DFT results

formula	symmetry	case	method	remark	result
Ir2CuNi	Pmm2	-	RPA@r2SCAN	-	energy of mixing from IrNi and IrCu in the Pmmn structure 11.33 meV/atom
Sr3PdP4	Immm	-	OFR2	doubtful: it includes the strain energy of another functional's geometry	formation energy -1.0 eV/atom
NbW2MoSe8	Cm	neutral Se vacancy (V_{Se}) (site 7 of 8), 24-atom simulation cell, with respect to the elemental phases	r2SCAN+D3(BJ)	-	formation energy 2.7 eV
Li2CoGeS4	Pc	-	AK13	-	largest spin moment on one atom 2.474 μB
Sr2YAsO6	R-3	neutral interstitial Li (Li_{i}), 30 atoms per supercell	AK13	-	net spin moment of the cell 1.011 μB; largest spin moment on one atom 0.298 μB
Ga6Al4As3NP6	C2	-	PBEsol	-	volume 20 Å³/atom
HfTaTi2Se8	Cm	two-dimensional structure, 1-layer slab	LDA	-	calculated band gap 0.0 eV
Rh7Al	Fm-3m	Cu substituting for Rh (Cu_{Rh}) (next to 2 Al and 10 Rh), on 1 of 28 sublattice sites	r2SCAN+SOC	doubtful	substitution energy 0.4 eV
YO	R-3m	neutral Y vacancy (V_{Y}) (14-fold site), 28 atoms per supercell	r2SCAN	-	calculated gap between filled and empty levels 0.000 eV
Cs2RbAg3As2	R-3m	-	HSE06	-	shear modulus (Hill average) 5.40 GPa; Young's modulus (Hill average) 14.83 GPa; elastic constant C11 30.04 GPa; elastic constant C12 10.70 GPa; elastic constant C13 15.03 GPa; elastic constant C33 37.01 GPa
Nb3B2	P4/mbm	Mn substituting for Nb (Mn_{Nb}) (12-fold site), 8.33% Mn doping	r2SCAN	-	density of states within about 0.4 eV of the Fermi level 0.326 states/eV per atom
Fe2Co3	-	thin film exposing the (0001) face, slab thickness ca. 8 Å, Miller indices {111} in the underlying cubic lattice, Ni substitution at the outermost Co positions	PBEsol+DMFT	-	largest lasting moment of a d shell in the paramagnet 2.578 μB; largest instantaneous moment of a d shell 2.779 μB